First-principles data

1. RbDy(SeO4)2 (space group P-3): r2SCAN shifted to the HSE06 gap (remark: 4f levels left out) photon energy at which the direct absorption coefficient reaches 1 μm⁻¹ 6.71 eV, theoretical absorption threshold measured from the band-gap energy 0.55 eV, photon energy at which the direct absorption coefficient reaches 10 μm⁻¹ 7.17 eV, direct contribution to the absorption coefficient at 589 nm 0.00 per μm, ideal solar cell efficiency η (thickness L = 0.5 μm, direct absorption) 0.0 %
2. CrAl2InSe6 (space group C2/c, #15): r2SCAN hull distance 78 meV atom⁻¹, energy of cohesion 3.65 eV/atom, crystal density 4.88 g/cc
3. CoLu2BaO5 (space group Pnma, #62): r2SCAN+U average volume per atom 13 Å³ per atom
4. NiScY2 (space group Pnma, #62): r2SCAN main component V_zz of the EFG tensor at Y -5.45 ×10²¹ V/m², η of the EFG at Y 0.21, main component V_zz of the EFG tensor at Sc -2.64 ×10²¹ V/m², η of the EFG at Sc 0.19, Sc NQCC (absolute value) 14.0 MHz, position of the highest-frequency peak in the scandium NQR spectrum 3.00 MHz
5. MnFeGe (space group Pnma): r2SCAN+SOC magneto-crystalline anisotropy energy density K_MCA 0.72 MJ/m³, magnetocrystalline anisotropy (MCA) 0.087 meV per magnetic atom, anisotropy field 1.1 T, magnetic hardness parameter √(K/(μ₀M_s²)) 0.59, theoretical (BH)_max 517 kJ/m³, spin contribution to the magnetization 1.61 T
6. Ga2Co3Ho (space group P6/mmm, #191): r2SCAN elastic modulus c11 220 GPa, elastic modulus c12 105 GPa, elastic modulus c13 84.7 GPa, elastic modulus c33 230 GPa, elastic modulus c44 59.6 GPa
7. sodium iron trifluoride (NaFeF3) (space group Cmcm, #63): r2SCAN+U compression modulus 68 GPa
8. MoBa2O3F4 (space group Cc, #9): r2SCAN energy separation between the two highest valence bands 0.01 eV
9. Pd2MgSc (space group P4/mmm, #123): r2SCAN color coordinate L* 78, CIE a* -1, CIELAB b* 16, CIELAB chroma C* 16
10. BiScB2O6 (space group R-3, #148): r2SCAN shifted to the HSE06 gap+SOC photon energy at which the direct absorption coefficient reaches 1 μm⁻¹ 4.50 eV, theoretical absorption threshold measured from the band-gap energy 0.16 eV, photon energy at which the direct absorption coefficient reaches 10 μm⁻¹ 4.53 eV, direct contribution to the absorption coefficient at 589 nm 0.00 per μm, ideal solar cell efficiency η (thickness L = 0.5 μm, direct absorption) 0.0 %
11. FeZr5Sb2 (space group I4/mcm, #140): r2SCAN free-carrier plasma frequency 2.61 eV, Fermi-surface rms average of v_F 2.65 ×10⁵ m/s, interconnect figure of merit ρλ 21.6 ×10⁻¹⁶ Ω m², minimum plasma energy ħω_p 1.90 eV, maximum Drude plasma frequency 3.64 eV, ρλ along the most favorable axis 12.3 ×10⁻¹⁶ Ω m²
12. Cu2Ca2Sr (space group Cmc2_1, #36): r2SCAN+rVV10 nearest-neighbour Cu–Cu distance 2.47 Å, d_NN(Ca–Cu) 2.93 Å, d_NN(Sr–Cu) 3.15 Å
13. Pt6SnGe (space group P4/mmm): r2SCAN mean Bader charge on platinum atoms -0.34 e, mean Bader charge on tin atoms 1.25 e, mean Bader charge on germanium atoms 0.82 e
14. BiCuTi (space group Pmma, #51): r2SCAN+rVV10 ε_2^inter(0.5 eV) 30, ε_2^inter(0.75 eV) 23, ε_2^inter(1 eV) 21, ε_2^inter(1.25 eV) 23, ε_2^inter(1.5 eV) 26, ε_2^inter(2 eV) 19
15. AlTlSe2 (space group C2/c, #15): r2SCAN+rVV10 hull distance 0.0 meV atom⁻¹, energy of cohesion 3.75 eV/atom, crystal density 5.83 g/cc, formation energy with SOC -0.834 eV/atom
16. CsInH2P2O8 (space group P2_1/c, #14): r2SCAN main component V_zz of the EFG tensor at Cs 7.35 ×10²¹ V/m², η of the EFG at Cs 0.30, Cs NQCC (absolute value) 0.609 MHz, position of the highest-frequency peak in the cesium NQR spectrum 0.129 MHz, main component V_zz of the EFG tensor at In -2.84 ×10²¹ V/m², η of the EFG at In 0.36
17. Sr2GaSnBi (space group Pmmn): r2SCAN+rVV10 centroid of the occupied Sn 5p PDOS (E_F = 0) -1.84 eV, number of 6s electrons per bismuth atom in filled states 1.7, centroid of the occupied Bi 6s PDOS (E_F = 0) -10.66 eV, number of 6p electrons per bismuth atom in filled states 4.4, centroid of the occupied Bi 6p PDOS (E_F = 0) -1.79 eV
18. In2CaAs2 (space group R-3m, #166): r2SCAN+rVV10 mean Bader charge on calcium atoms 1.44 e, mean Bader charge on indium atoms 0.59 e, mean Bader charge on arsenic atoms -1.31 e
19. Ba2Pd3Sn4Bi (space group P-4m2): r2SCAN wavelength of the dip in reflectivity 460 nm, reflectivity at the bottom of the spectral dip 45 %
20. Zn3PtY3Ge2 (space group P-62m, #189): r2SCAN unscreened free-carrier plasma energy ħω_p 2.73 eV, lowest unscreened intraband plasma energy over electric-field directions 2.53 eV, energy of the lowest plasmon mode 14.55 eV, solar energy absorption of an opaque layer 51 %, T_vis of a 10 nm film 25 %, spectral width of the hyperbolic regime 0.00 eV
21. ScHf2Zr4Ti (space group P4/mmm): r2SCAN ε_2^inter(0.5 eV) 64, ε_2^inter(0.75 eV) 47, ε_2^inter(1 eV) 39, ε_2^inter(1.25 eV) 31, ε_2^inter(1.5 eV) 26, ε_2^inter(2 eV) 16
22. Zr3NbN4 (space group R-3m): r2SCAN optical dielectric constant (real part, 633 nm) -17, imaginary relative permittivity (2nk) at 633 nm 3.4
23. PuInNiO6 (space group P-31c, #163): r2SCAN+U ΔE_f -2.0 eV/atom
24. Al5CuNiBa (space group Imm2, #44): r2SCAN number of 3p electrons per aluminum atom in filled states 2.4, centroid of the occupied Al 3p PDOS (E_F = 0) -3.26 eV
25. CuPd9Sc2 (space group P4/mmm, #123): r2SCAN ε_2^inter(3 eV) 14, ε_2^inter(5 eV) 6.7
26. Al3Zn5Ca2 (space group Ibam, #72): r2SCAN number of 3d electrons per zinc atom in filled states 10, centroid of the occupied Zn 3d PDOS (E_F = 0) -7.51 eV, number of 3p electrons per aluminum atom in filled states 3.3, centroid of the occupied Al 3p PDOS (E_F = 0) -2.52 eV
27. Cu4Pd4Ba3 (space group I-43m, #217): r2SCAN volume-normalized absorption cross section of a small nanosphere in water (400–700 nm) 19 μm²/μm³, volume-normalized absorption cross section of a small nanosphere in water (700–1350 nm) 4.0 μm²/μm³
28. RhNi7 (space group Fm-3m, #225): r2SCAN main component V_zz of the EFG tensor at Rh 0.00 ×10²¹ V/m²
29. Al2Cu2Ni2TiHf (space group P-4m2, #115): r2SCAN unscreened free-carrier plasma energy ħω_p 3.50 eV, lowest unscreened intraband plasma energy over electric-field directions 3.44 eV, energy of the lowest plasmon mode 16.00 eV, solar energy absorption of an opaque layer 48 %, T_vis of a 10 nm film 32 %, spectral width of the hyperbolic regime 0.00 eV
30. Y8CAs3Te3 (space group R-3m, #166): r2SCAN+rVV10 reflectivity (450 nm) 31 %, reflectivity (550 nm) 28 %, reflectivity (633 nm) 22 %, reflectivity (650 nm) 22 %
31. Ni4Ti3Sc (space group R-3m, #166): r2SCAN color coordinate L* 72, CIE a* 1, CIELAB b* -3, CIELAB chroma C* 4
32. PuBi2 (space group Cmcm): r2SCAN+rVV10 Fermi-level DOS projected onto Pu 6d orbitals (per eV per Pu atom) 0.28, Fermi-level DOS projected onto Pu 5f orbitals (per eV per Pu atom) 1.74, Fermi-level DOS projected onto Bi 6s orbitals (per eV per Bi atom) 0.027, Fermi-level DOS projected onto Bi 6p orbitals (per eV per Bi atom) 0.26